Relaxed structures from a DFT study of interstitial Be at the 90° Shockley partial in Si (Fd-3m)

They can include metastable forms and reference structures, such as a clean host or a free molecule. Learned potentials proposed many of the starting structures, and made any amorphous part.

The defect in the dipole's cell (BeSi576, charge -1, net moment 0.9 μB), relaxed in r2SCAN:
577
Lattice="18.8433 -18.9121 -0.0004 21.0148 18.9121 -0.0003 0 0 15.3992" pbc="T T T"
Si 16.466 -12.991 0.039
Si 23.089 -12.991 0.043
Si 18.679 -12.202 0.035
Si 25.261 -12.155 0.036
Si 11.931 -9.859 0.028
Si 7.479 -6.663 0.049
Si 9.707 -5.793 0.044
Si 30.645 3.333 0.011
Si 30.747 5.771 0.04
Si 32.972 6.652 0.043
Si 26.258 9.054 0
Si 28.496 9.85 0.03
Si 15.163 12.188 0.037
Si 21.757 12.212 0.036
Si 17.344 13.005 0.039
Si 23.973 12.998 0.046
Si 21.019 -16.152 0.096
Si 16.575 -15.351 0.076
Si 9.7 -3.376 0.066
Si 5.074 -2.75 0.105
Si 31.721 -2.798 0.115
Si 35.378 2.757 0.093
Si 8.656 2.899 0.127
Si 4.351 3.569 0.098
Si 17.249 15.356 0.088
Si 23.877 15.357 0.088
Si 19.428 16.164 0.092
Si 37.982 -0.388 0.178
Si 2.496 0.403 0.185
Si 35.734 0.409 0.225
Be 31.795 1.369 0.168
Si 4.751 -0.393 0.256
Si 9.1 0.619 0.53
Si 31.035 -0.582 0.613
Si 11.368 0.628 1.424
Si 28.885 -0.668 1.598
Si 15.746 -0.4 1.69
Si 24.64 0.403 1.718
Si 26.36 -3.628 1.825
Si 13.147 -3.48 1.821
Si 19.883 -3.542 1.831
Si 28.556 -2.951 1.823
Si 15.443 -2.744 1.819
Si 22.114 -2.735 1.825
Si 22.387 -0.387 1.767
Si 18.002 0.396 1.756
Si 18.289 2.745 1.817
Si 24.945 2.745 1.834
Si 11.785 2.911 1.782
Si 27.234 3.484 1.842
Si 13.999 3.597 1.802
Si 20.522 3.552 1.831
Si 14.059 5.937 1.843
Si 21.937 -9.852 1.918
Si 15.298 -9.836 1.926
Si 28.52 -9.792 1.867
Si 17.527 -9.053 1.915
Si 24.13 -9.05 1.91
Si 30.73 -6.777 1.868
Si 17.552 -6.692 1.875
Si 24.134 -6.712 1.872
Si 26.334 -5.954 1.854
Si 13.082 -5.86 1.877
Si 19.781 -5.9 1.869
Si 20.635 5.911 1.868
Si 27.332 5.858 1.884
Si 16.263 6.711 1.865
Si 22.866 6.702 1.878
Si 9.691 6.803 1.861
Si 29.615 9.015 1.949
Si 16.281 9.058 1.906
Si 22.902 9.064 1.917
Si 11.904 9.817 1.869
Si 25.134 9.846 1.929
Si 18.48 9.858 1.916
Si 17.707 -16.145 2.015
Si 19.902 -15.352 2.013
Si 13.114 -13.001 1.982
Si 19.79 -12.998 1.968
Si 15.337 -12.203 1.961
Si 21.985 -12.204 1.962
Si 10.814 -9.035 1.954
Si 10.827 -6.63 1.956
Si 6.323 -5.891 1.979
Si 32.899 -5.941 1.955
Si 32.826 -3.597 2.014
Si 6.252 -3.517 2.017
Si 34.979 -2.757 2.015
Si 8.472 -2.651 2.027
Si 32.055 2.683 2.042
Si 5.449 2.768 2.034
Si 34.249 3.552 2.02
Si 7.576 3.663 2.039
Si 7.514 5.995 1.968
Si 29.598 6.603 1.95
Si 18.442 12.212 1.959
Si 25.111 12.217 1.965
Si 20.641 13.004 1.967
Si 20.538 15.36 2.011
Si 22.737 16.151 2.02
Si 1.429 -0.4 2.106
Si 34.612 -0.412 2.138
Si 39.039 0.41 2.1
Si 5.817 0.421 2.205
Si 8.097 -0.312 2.389
Si 32.328 0.3 2.357
Si 12.382 -0.308 3.419
Si 27.934 0.309 3.525
Si 25.671 -0.403 3.642
Si 14.674 0.404 3.591
Si 25.383 -2.751 3.743
Si 12.027 -2.65 3.738
Si 19.071 -0.4 3.691
Si 21.318 0.412 3.699
Si 28.36 2.644 3.749
Si 15.005 2.749 3.719
Si 17.225 3.543 3.745
Si 10.783 3.76 3.733
Si 18.635 -9.844 3.847
Si 25.223 -9.825 3.839
Si 14.166 -9.054 3.846
Si 20.848 -9.051 3.839
Si 27.42 -9.049 3.797
Si 14.193 -6.674 3.807
Si 20.868 -6.693 3.8
Si 27.413 -6.73 3.782
Si 29.634 -6.051 3.786
Si 16.444 -5.905 3.795
Si 23.079 -5.891 3.793
Si 29.624 -3.748 3.753
Si 16.542 -3.544 3.751
Si 23.167 -3.535 3.759
Si 18.797 -2.751 3.752
Si 21.6 2.76 3.756
Si 23.856 3.55 3.763
Si 17.328 5.901 3.785
Si 23.972 5.911 3.799
Si 10.786 6.066 3.773
Si 13.005 6.745 3.773
Si 19.543 6.702 3.797
Si 26.225 6.677 3.813
Si 13.002 9.066 3.794
Si 19.574 9.061 3.836
Si 26.258 9.055 3.85
Si 15.194 9.855 3.831
Si 21.789 9.852 3.846
Si 21.018 -16.154 3.947
Si 16.577 -15.351 3.938
Si 16.463 -12.991 3.895
Si 23.088 -12.993 3.893
Si 18.677 -12.204 3.887
Si 25.26 -12.158 3.887
Si 11.928 -9.856 3.879
Si 7.481 -6.666 3.896
Si 9.708 -5.794 3.893
Si 9.701 -3.377 3.914
Si 30.702 3.352 3.892
Si 4.35 3.567 3.949
Si 30.72 5.776 3.886
Si 32.949 6.657 3.897
Si 28.499 9.845 3.875
Si 15.156 12.195 3.875
Si 21.757 12.212 3.886
Si 17.337 13.009 3.886
Si 23.973 12.997 3.895
Si 17.235 15.361 3.936
Si 23.877 15.356 3.937
Si 19.416 16.163 3.94
Si 31.747 -2.854 3.963
Si 5.074 -2.751 3.954
Si 37.939 -0.392 4.016
Si 2.496 0.402 4.037
Si 35.382 2.76 3.96
Si 8.658 2.898 3.976
Si 4.752 -0.394 4.106
Si 35.671 0.398 4.06
Si 31.279 -0.578 4.376
Si 9.104 0.62 4.377
Si 29.027 -0.615 5.332
Si 11.37 0.628 5.272
Si 15.745 -0.399 5.543
Si 22.379 -0.385 5.627
Si 18.001 0.397 5.61
Si 24.626 0.409 5.584
Si 11.785 2.911 5.632
Si 28.521 -9.796 5.718
Si 30.732 -6.785 5.719
Si 17.549 -6.696 5.726
Si 24.152 -6.694 5.722
Si 13.081 -5.859 5.727
Si 19.778 -5.902 5.72
Si 26.357 -5.926 5.703
Si 26.409 -3.588 5.67
Si 13.147 -3.479 5.672
Si 19.879 -3.543 5.684
Si 28.625 -2.902 5.657
Si 15.442 -2.743 5.67
Si 22.108 -2.735 5.68
Si 18.287 2.746 5.669
Si 24.96 2.751 5.68
Si 27.262 3.486 5.688
Si 13.999 3.598 5.652
Si 20.519 3.553 5.684
Si 14.059 5.938 5.693
Si 20.635 5.911 5.718
Si 27.337 5.862 5.734
Si 16.262 6.714 5.713
Si 22.867 6.703 5.729
Si 9.692 6.8 5.711
Si 11.904 9.812 5.72
Si 13.093 -13.02 5.827
Si 19.793 -12.995 5.818
Si 15.32 -12.213 5.812
Si 21.989 -12.198 5.812
Si 15.291 -9.843 5.776
Si 21.944 -9.845 5.768
Si 17.521 -9.058 5.766
Si 10.814 -9.03 5.805
Si 24.139 -9.037 5.76
Si 10.828 -6.627 5.807
Si 32.906 -5.963 5.812
Si 6.325 -5.892 5.826
Si 7.514 5.993 5.817
Si 29.597 6.616 5.803
Si 29.613 9.023 5.802
Si 16.279 9.061 5.751
Si 22.902 9.064 5.766
Si 25.134 9.846 5.779
Si 18.479 9.859 5.764
Si 18.439 12.213 5.805
Si 25.112 12.216 5.814
Si 20.639 13.005 5.814
Si 17.71 -16.144 5.869
Si 19.906 -15.35 5.865
Si 32.838 -3.628 5.874
Si 6.254 -3.519 5.864
Si 34.977 -2.755 5.871
Si 8.473 -2.652 5.875
Si 1.416 -0.402 5.948
Si 39.017 0.406 5.937
Si 31.958 2.651 5.859
Si 5.452 2.767 5.883
Si 34.18 3.522 5.859
Si 7.578 3.662 5.888
Si 20.535 15.361 5.857
Si 22.735 16.15 5.867
Si 34.612 -0.408 6.022
Si 5.827 0.421 6.05
Si 8.103 -0.312 6.236
Si 32.326 0.317 6.234
Si 12.38 -0.306 7.269
Si 28.029 0.315 7.322
Si 14.67 0.406 7.441
Si 19.071 -0.4 7.546
Si 25.734 -0.393 7.468
Si 27.423 -9.045 7.646
Si 20.874 -6.689 7.649
Si 27.419 -6.725 7.631
Si 29.639 -6.046 7.633
Si 16.443 -5.905 7.646
Si 23.088 -5.884 7.642
Si 29.64 -3.742 7.603
Si 16.541 -3.543 7.602
Si 23.184 -3.527 7.605
Si 18.796 -2.75 7.604
Si 25.406 -2.737 7.586
Si 12.025 -2.649 7.588
Si 21.319 0.413 7.556
Si 15.003 2.75 7.569
Si 28.391 2.656 7.602
Si 21.606 2.762 7.604
Si 17.222 3.546 7.595
Si 23.864 3.552 7.61
Si 10.783 3.759 7.583
Si 17.327 5.905 7.635
Si 10.786 6.065 7.624
Si 13.005 6.744 7.624
Si 19.543 6.703 7.646
Si 13.003 9.065 7.647
Si 16.46 -12.991 7.741
Si 23.092 -12.99 7.742
Si 18.675 -12.203 7.736
Si 25.263 -12.155 7.736
Si 11.929 -9.854 7.729
Si 18.636 -9.843 7.695
Si 25.226 -9.821 7.689
Si 14.166 -9.052 7.697
Si 20.85 -9.048 7.688
Si 7.479 -6.661 7.746
Si 14.193 -6.673 7.657
Si 9.707 -5.792 7.744
Si 30.72 5.791 7.742
Si 23.973 5.913 7.65
Si 26.226 6.677 7.664
Si 32.949 6.661 7.746
Si 19.573 9.061 7.684
Si 26.259 9.056 7.7
Si 15.198 9.847 7.684
Si 21.789 9.852 7.695
Si 28.497 9.854 7.726
Si 15.163 12.183 7.731
Si 21.757 12.211 7.733
Si 17.341 13.006 7.737
Si 23.974 12.996 7.743
Si 21.026 -16.152 7.794
Si 16.561 -15.35 7.781
Si 9.7 -3.376 7.765
Si 31.768 -2.874 7.824
Si 5.076 -2.753 7.801
Si 35.361 2.756 7.797
Si 8.657 2.898 7.826
Si 30.727 3.376 7.756
Si 4.356 3.57 7.797
Si 17.24 15.359 7.786
Si 23.878 15.355 7.783
Si 19.42 16.162 7.79
Si 4.76 -0.395 7.946
Si 37.953 -0.392 7.872
Si 2.509 0.404 7.868
Si 35.689 0.399 7.924
Si 9.101 0.619 8.229
Si 31.334 -0.598 8.251
Si 11.368 0.628 9.124
Si 29.066 -0.608 9.171
Si 15.741 -0.398 9.392
Si 24.675 0.406 9.422
Si 26.422 -3.578 9.516
Si 13.146 -3.478 9.522
Si 19.887 -3.541 9.531
Si 28.639 -2.891 9.503
Si 15.44 -2.743 9.519
Si 22.12 -2.731 9.525
Si 22.41 -0.384 9.47
Si 17.996 0.399 9.459
Si 18.286 2.747 9.516
Si 24.969 2.752 9.527
Si 11.785 2.911 9.483
Si 27.267 3.483 9.534
Si 13.999 3.598 9.503
Si 20.519 3.555 9.529
Si 14.059 5.938 9.545
Si 15.293 -9.841 9.625
Si 21.948 -9.84 9.617
Si 28.522 -9.792 9.569
Si 17.524 -9.056 9.615
Si 24.144 -9.032 9.609
Si 30.735 -6.776 9.57
Si 17.552 -6.694 9.575
Si 24.159 -6.687 9.571
Si 13.081 -5.858 9.577
Si 19.782 -5.899 9.569
Si 26.365 -5.917 9.551
Si 20.634 5.913 9.568
Si 27.34 5.862 9.585
Si 16.262 6.714 9.567
Si 22.867 6.704 9.579
Si 9.693 6.803 9.561
Si 16.28 9.061 9.608
Si 22.902 9.066 9.616
Si 11.905 9.818 9.57
Si 25.135 9.846 9.63
Si 18.481 9.856 9.613
Si 17.717 -16.139 9.706
Si 19.911 -15.346 9.708
Si 13.096 -13.018 9.674
Si 19.798 -12.991 9.664
Si 15.323 -12.211 9.661
Si 21.993 -12.194 9.66
Si 10.814 -9.029 9.655
Si 10.827 -6.626 9.657
Si 32.914 -5.968 9.667
Si 6.324 -5.893 9.679
Si 32.855 -3.636 9.734
Si 6.252 -3.519 9.716
Si 34.992 -2.756 9.724
Si 8.472 -2.652 9.726
Si 31.963 2.654 9.722
Si 5.451 2.768 9.733
Si 34.186 3.524 9.711
Si 7.578 3.663 9.739
Si 7.515 5.995 9.668
Si 29.595 6.633 9.651
Si 29.611 9.033 9.652
Si 18.444 12.208 9.653
Si 25.111 12.216 9.665
Si 20.644 13.002 9.663
Si 20.542 15.356 9.704
Si 22.741 16.15 9.714
Si 1.451 -0.399 9.783
Si 39.074 0.418 9.761
Si 34.636 -0.408 9.881
Si 5.818 0.42 9.901
Si 8.097 -0.313 10.087
Si 32.35 0.322 10.118
Si 12.379 -0.307 11.12
Si 28.072 0.303 11.191
Si 25.761 -0.397 11.323
Si 14.669 0.405 11.292
Si 16.542 -3.543 11.449
Si 18.798 -2.749 11.449
Si 25.411 -2.736 11.434
Si 12.024 -2.65 11.439
Si 19.075 -0.399 11.387
Si 21.325 0.412 11.393
Si 15.004 2.749 11.419
Si 21.603 2.761 11.449
Si 17.224 3.544 11.445
Si 10.783 3.76 11.434
Si 18.641 -9.839 11.544
Si 25.228 -9.818 11.538
Si 14.167 -9.051 11.546
Si 20.854 -9.044 11.537
Si 27.425 -9.039 11.495
Si 14.194 -6.672 11.506
Si 20.878 -6.687 11.498
Si 27.424 -6.718 11.481
Si 29.642 -6.032 11.484
Si 16.444 -5.904 11.494
Si 23.091 -5.881 11.49
Si 29.645 -3.723 11.457
Si 23.188 -3.525 11.452
Si 28.387 2.654 11.453
Si 23.86 3.55 11.452
Si 17.328 5.902 11.486
Si 23.973 5.911 11.499
Si 10.787 6.066 11.474
Si 13.005 6.747 11.474
Si 19.543 6.703 11.497
Si 26.228 6.674 11.514
Si 13.003 9.069 11.497
Si 19.574 9.061 11.535
Si 15.197 9.854 11.541
Si 21.79 9.853 11.546
Si 21.022 -16.151 11.643
Si 16.583 -15.341 11.624
Si 16.472 -12.985 11.587
Si 23.092 -12.989 11.592
Si 18.684 -12.197 11.583
Si 25.263 -12.153 11.586
Si 11.931 -9.854 11.578
Si 7.479 -6.664 11.601
Si 9.707 -5.794 11.595
Si 9.699 -3.377 11.616
Si 35.392 2.767 11.634
Si 30.707 3.397 11.594
Si 4.353 3.57 11.646
Si 30.72 5.802 11.583
Si 32.954 6.661 11.594
Si 26.259 9.053 11.551
Si 28.498 9.847 11.582
Si 15.163 12.193 11.593
Si 21.757 12.212 11.585
Si 17.348 12.999 11.585
Si 23.974 12.997 11.594
Si 17.255 15.347 11.632
Si 23.878 15.357 11.635
Si 19.433 16.16 11.635
Si 31.776 -2.857 11.669
Si 5.075 -2.751 11.653
Si 38.031 -0.388 11.685
Si 2.499 0.403 11.729
Si 35.811 0.427 11.704
Si 8.657 2.898 11.677
Si 4.753 -0.393 11.803
Si 31.368 -0.58 12.148
Si 9.099 0.619 12.079
Si 11.367 0.628 12.974
Si 29.092 -0.588 13.084
Si 15.745 -0.4 13.24
Si 22.399 -0.386 13.311
Si 18.001 0.397 13.305
Si 24.659 0.399 13.261
Si 11.784 2.91 13.333
Si 28.524 -9.789 13.417
Si 30.737 -6.766 13.421
Si 17.552 -6.693 13.423
Si 24.158 -6.687 13.42
Si 13.081 -5.86 13.427
Si 19.781 -5.899 13.417
Si 26.364 -5.913 13.4
Si 26.421 -3.573 13.368
Si 13.146 -3.479 13.372
Si 19.884 -3.541 13.378
Si 28.637 -2.878 13.359
Si 15.442 -2.744 13.368
Si 22.115 -2.734 13.371
Si 18.289 2.746 13.366
Si 24.952 2.743 13.371
Si 27.244 3.474 13.376
Si 13.999 3.597 13.352
Si 20.521 3.553 13.379
Si 14.059 5.937 13.394
Si 20.635 5.911 13.417
Si 27.337 5.852 13.437
Si 16.263 6.711 13.416
Si 22.867 6.702 13.428
Si 9.694 6.805 13.41
Si 11.907 9.826 13.419
Si 13.111 -13.02 13.517
Si 19.796 -12.992 13.515
Si 15.333 -12.208 13.506
Si 21.992 -12.195 13.51
Si 15.297 -9.84 13.473
Si 21.948 -9.841 13.467
Si 17.525 -9.055 13.464
Si 10.815 -9.034 13.505
Si 24.143 -9.031 13.458
Si 10.827 -6.629 13.507
Si 6.323 -5.89 13.529
Si 32.911 -5.938 13.527
Si 32.01 2.648 13.499
Si 7.515 5.996 13.517
Si 29.599 6.608 13.508
Si 29.614 9.018 13.511
Si 16.281 9.057 13.457
Si 22.902 9.065 13.467
Si 25.133 9.847 13.479
Si 18.481 9.857 13.466
Si 18.444 12.21 13.508
Si 25.111 12.217 13.515
Si 20.643 13.004 13.516
Si 17.715 -16.141 13.559
Si 19.909 -15.348 13.56
Si 32.845 -3.592 13.594
Si 6.251 -3.517 13.567
Si 35.009 -2.762 13.562
Si 8.471 -2.651 13.577
Si 1.432 -0.398 13.649
Si 34.83 -0.4 13.643
Si 39.044 0.412 13.637
Si 5.449 2.769 13.583
Si 34.213 3.524 13.556
Si 7.577 3.663 13.588
Si 20.542 15.36 13.558
Si 22.74 16.152 13.568
Si 5.817 0.421 13.754
Si 32.636 0.351 13.838
Si 8.096 -0.312 13.938
Si 12.38 -0.307 14.969
Si 28.006 0.289 15.064
Si 14.672 0.405 15.14
Si 19.075 -0.401 15.237
Si 25.714 -0.403 15.172
Si 21.324 0.411 15.241
Si 27.421 -9.043 15.344
Si 20.871 -6.691 15.347
Si 27.415 -6.723 15.33
Si 29.634 -6.038 15.336
Si 16.444 -5.905 15.344
Si 23.083 -5.888 15.34
Si 29.617 -3.731 15.315
Si 16.543 -3.544 15.299
Si 23.176 -3.532 15.3
Si 18.799 -2.751 15.3
Si 25.394 -2.746 15.285
Si 12.026 -2.65 15.288
Si 28.321 2.641 15.31
Si 15.005 2.749 15.268
Si 21.605 2.76 15.301
Si 17.225 3.543 15.294
Si 23.861 3.548 15.306
Si 10.782 3.76 15.283
Si 17.329 5.901 15.335
Si 23.971 5.909 15.348
Si 10.786 6.066 15.323
Si 13.004 6.746 15.323
Si 19.543 6.702 15.347
Si 13.003 9.068 15.344
Si 18.637 -9.843 15.394
Si 25.225 -9.822 15.388
Si 14.169 -9.054 15.395
Si 20.85 -9.049 15.386
Si 14.194 -6.674 15.355
Si 26.224 6.674 15.361
Si 19.574 9.06 15.386
Si 15.197 9.851 15.386
Si 21.789 9.853 15.396
